Computed values

HSE06 hybrid DFT predicts that BiCa2InS5 (space group Cmc2_1) (pressure: 4 GPa) has a calculated bandgap energy of 2.40 eV.